{"compound": "Gd4Si2O7Se3", "space_group": "I41/amd", "method": "HSE06", "calculated least direct gap [eV]": 3.07}
{"compound": "KLiPu2S4", "space_group": "Cmcm", "method": "r²SCAN", "hole mass (along c) [m_e]": 0.65, "hole mass (along a) [m_e]": 0.85, "hole mass (along b) [m_e]": 1.0}
{"compound": "CaLaNi2Sb2", "space_group": "P63/mmc", "method": "r²SCAN", "quadrupole coupling size (La) [MHz]": 20.2, "highest NQR line (La) [MHz]": 4.34, "field gradient Vzz (Ni) [×10²¹ V/m²]": 2.56, "field gradient's asymmetry (Ni)": 0.00, "quadrupole coupling size (Ni) [MHz]": 10.0, "highest NQR line (Ni) [MHz]": 5.01}
{"compound": "Ba2Ag5Al3", "space_group": "Ibam", "method": "r²SCAN", "states at the Fermi level [per eV per atom]": 0.49}
{"compound": "RbCuNb3Cl9", "space_group": "P-1", "method": "r²SCAN", "mean Bader charge (Rb) [e]": 0.89, "mean Bader charge (Cu) [e]": 0.68, "mean Bader charge (Nb) [e]": 1.38, "mean Bader charge (Cl) [e]": -0.64}
{"compound": "Ba2SbSe3", "space_group": "Immm", "method": "r²SCAN+rVV10", "permittivity at 633 nm (ε1)": 4.0, "permittivity at 633 nm (ε2)": 2.4}
{"compound": "Nb4Ni5Sn5", "space_group": "I-4", "method": "r²SCAN", "nearest neighbours (Nb–Ni) [Å]": 2.47, "nearest neighbours (Ni–Sn) [Å]": 2.54}
{"compound": "NaBCl4", "space_group": "I-42m", "method": "r²SCAN shifted to the HSE06 gap", "refractive index at long wavelengths": 1.64, "electronic permittivity": 2.69, "refractive index at 589 nm": 1.66, "birefringence at long wavelengths": 0.010, "birefringence at 589 nm": 0.010, "Abbe number": 55}
{"compound": "BiAsSe3", "space_group": "P21/m", "method": "HSE06", "calculated band gap [eV]": 0.85}
{"compound": "CaYIrAg", "space_group": "P4mm", "method": "r²SCAN", "unscreened plasma energy of free electrons [eV]": 5.03, "least unscreened plasma energy over polarisations [eV]": 4.76, "lowest plasmon [eV]": 11.31, "plasmonic quality −ε1/ε2 at 633 nm": 0.66, "sunlight absorbed by an opaque piece [%]": 37, "daylight through a 10 nm film [%]": 42}
{"compound": "Mn3GeO6", "space_group": "R3", "method": "r²SCAN+U", "other spins edge below the valence band top [eV]": 0.28, "other spins edge above the conduction band bottom [eV]": 0.90}
{"compound": "Rb2TaCl6", "space_group": "I4/mmm", "method": "r²SCAN+rVV10", "mean spins with what they induce (Ta) [μB]": 1}
{"compound": "Ag2InSbS4", "space_group": "Pmn21", "method": "r²SCAN+rVV10 shifted to the HSE06 gap", "refractive index at 589 nm (along a)": 3.92, "refractive index at 589 nm (along b)": 2.75, "refractive index at 589 nm (along c)": 2.88}
{"compound": "Y4GaPTe2", "space_group": "P2/m", "method": "r²SCAN+rVV10", "absorption of a small sphere in water (400 to 700 nm) [μm²/μm³]": 14, "absorption of a small sphere in water (700 to 1350 nm) [μm²/μm³]": 9.4}
{"compound": "Ag2Te3S", "space_group": "Cc", "method": "r²SCAN+rVV10 shifted to the HSE06 gap", "refractive index at 589 nm (nearly perpendicular to the bc plane)": 3.41, "refractive index at 589 nm (at 7° from c)": 3.70, "refractive index at 589 nm (along b)": 4.35}
{"compound": "Hf2ZrPd9", "space_group": "P4/mmm", "method": "r²SCAN", "volume [Å³ per atom]": 15.8}
{"compound": "C14H14ClNO2S", "space_group": "P-1", "method": "r²SCAN+rVV10", "electron density of states mass [m_e]": 3.1, "effective density of conduction states at 300 K [per cm³]": 1.4e+20, "distance to the next conduction band [eV]": 0.11, "hole mass [m_e]": 11, "hole density of states mass [m_e]": 7.0, "effective density of valence states at 300 K [per cm³]": 4.7e+20}
{"compound": "C12H16N2NiO8", "space_group": "P-1", "method": "r²SCAN+rVV10", "energy above hull [meV/atom]": 135, "cohesive energy [eV/atom]": 4.83, "density [g/cm³]": 1.90}
{"compound": "YMnInSe3", "space_group": "Cmcm", "method": "r²SCAN+rVV10", "electron density of states mass [m_e]": 4.1, "effective density of conduction states at 300 K [per cm³]": 2.1e+20, "distance to the next conduction band of its spin [eV]": 0.00, "hole mass [m_e]": 0.95, "hole density of states mass [m_e]": 1.6, "effective density of valence states at 300 K [per cm³]": 4.9e+19}
{"compound": "Ba5BiSbO2", "space_group": "P4/mmm", "method": "r²SCAN+rVV10", "shear modulus [GPa]": 16.4, "Young's modulus [GPa]": 43.4, "Poisson ratio": 0.32, "density [g/cm³]": 5.77, "hydrostatic bulk modulus [GPa]": 41.1, "universal anisotropy index": 2.3}
{"compound": "MgCoO3", "space_group": "P-1", "method": "r²SCAN+U", "electrons per atom (filled shells, Co 3d)": 6.9, "band centre from the valence band top (filled shells, Co 3d) [eV]": -3.42, "electrons per atom (filled shells, O 2p)": 5.1, "band centre from the valence band top (filled shells, O 2p) [eV]": -2.82}
{"compound": "BiAlSbO6", "space_group": "P-31c", "method": "r²SCAN", "reflectance (450 nm) [%]": 22, "reflectance (550 nm) [%]": 19, "reflectance (633 nm) [%]": 12, "reflectance (650 nm) [%]": 12}
{"compound": "NaLiGeSe3", "space_group": "Cmcm", "method": "r²SCAN+rVV10", "energy above hull [meV/atom]": 53, "cohesive energy [eV/atom]": 3.33, "density [g/cm³]": 4.04}
{"compound": "LiFe(SeO3)2", "space_group": "I-42d", "method": "r²SCAN+U", "distance to the next valence band of its spin [eV]": 0.00}